PBEsol predicts that Ge_{Si} in X1-lutetium monosilicate (1 out of 4) has a substitutional energy of 3.54 eV.
r²SCAN gives Al_{Ge} (site 2 of 5) in Ge5Si (space group P2_1, No. 4) (1 out of 20) a substitutional energy of 0.41 eV.
OFR2 predicts that Mg_{Si} in A15 trichromium silicide (1 out of 8) has a substitutional energy of 3.56 eV.
PBEsol gives Bi_{Te} (site 1 of 3) in Ag2SnTe3 (space group Fdd2, No. 43) (1 out of 12) a substitutional energy of 0.52 eV.
HSE06 gives Lu_{In} in chalcopyrite copper indium ditelluride (1 out of 8) (remark: doubtful) a substitutional energy of -1.63 eV.
HSE06 gives La substituting for Zr in C15 ZrCo2 (space group Fd-3m) (1 in 8) (remark: doubtful: it includes the strain energy of another functional's geometry) a substitutional energy of 1.16 eV.
r²SCAN gives Hg substituting for Ga in Ti3Cu2Ga (space group P4/mmm) (1 in 4) a substitutional energy of 1.37 eV.
WC predicts that Si_{In} (next to 2 Ga and 10 In) in In6Ga (space group C2/m, No. 12) (1 out of 24) (remark: doubtful: it includes the strain energy of another functional's geometry) has a substitutional energy of 0.86 eV.
MS2 gives Pb substituting for Ag in L12 Pt3Ag (space group Pm-3m) (1 in 8) (remark: doubtful: it includes the strain energy of another functional's geometry) a substitutional energy of -0.20 eV.
SevenNet-l3i5 (machine-learned potential) predicts that Bi substituting for Ge (site 2 of 3) in Ca2Pt3PdGe4 (space group C222) (1 in 12) has a substitutional energy of 1.08 eV.
PBEsol gives Pd_{Ni} (next to 4 Co, 2 Fe, 2 Mn and 4 Ni) in MnFeCo2Ni4 (space group P-4m2, No. 115) (1 out of 16) a substitutional energy of 0.28 eV.
rev-vdW-DF2 gives Te_{Se} (site 3 of 3) in NbMo3S2Se6 (space group P-6m2, No. 187) (1 out of 18) (remark: doubtful: it includes the strain energy of another functional's geometry) a substitutional energy of 0.85 eV.
r²SCAN predicts that Sb_{Pb} (site 2 of 3) in ordered PbSe0.25Te0.75 (space group Pmmm, No. 47) (1 out of 16) (remark: doubtful) has a substitutional energy of 1.54 eV.
SevenNet-0 (machine-learned potential) predicts that Bi substituting for Pt (site 1 of 2) in VPt3S8 (space group P-3m1) (1 in 9) (remark: doubtful: it includes the strain energy of another functional's geometry) has a substitutional energy of 0.66 eV.
PBEsol gives Si substituting for Ga (site 2 of 3) in Ga7AlAs8 (space group Fmm2) (1 in 14) (remark: doubtful) a substitutional energy of 1.14 eV.
HSE06 gives Sc_{Zn} in LiNbO3-type zinc tin trioxide (space group R3c, No. 161) (1 out of 8) (remark: doubtful: it includes the strain energy of another functional's geometry) a substitutional energy of -3.93 eV.